Computed values

## rhombohedral titanium disulphide (space group R-3m)
r2SCAN+rVV10 results
first-neighbor distance r(Ti–S): 2.42 angstrom

## tetragonal GdRuSi (space group P4/nmm)
r²SCAN results
unscreened free-electron (Drude) plasma energy: 3.38 eV
smallest principal value of unscreened ħω_p: 3.09 eV
ħω of the lowest plasmon: 16.96 eV
solar absorptance αs (opaque): 51 %
T_lum (film thickness 10 nm): 30 %
bandwidth of hyperbolic dispersion: 0.00 eV

## tetragonal antiperovskite Cr3AsN
r²SCAN results
logarithmic volume derivative of the magnetic moment: 1.60
bulk modulus: 151 GPa

## monoclinic K2SnI2Br2 (space group C2/m)
r2SCAN+rVV10 results
V/N: 39.3 A^3/atom

## monoclinic ScZr2Zn (space group Cm)
r²SCAN results
small-sphere absorption in water over the 400–700 nm range: 14 μm²/μm³
small-sphere absorption in water over the 700–1350 nm range: 4.4 μm²/μm³

## tetragonal Zr2CuIn (space group I4/mmm)
r²SCAN results
lightness (L*): 74
CIELAB a*: 3
colour coordinate b*: 1
CIELAB chroma C*: 3

## Cs2CaHgCl6 (space group Fm-3m)
r²SCAN results
r2SCAN Eg w/o SOC: 3.24 eV

## rhombohedral GdAl3 (space group R-3m), 155Gd Mössbauer resonance
r²SCAN results
mean IS (vs. SmPd3 source): 0.49 mm/s